First-principles data

r2SCAN predicts that migration of the complex of substitutional Ti and a vacancy on Al sites along the Σ3 (112) symmetric tilt grain boundary about [1-10] in CsCl-structured RhAl (remark: not checked against measurements) has a segregation energy from the same defect in bulk RhAl (negative if bound) of -0.04 eV.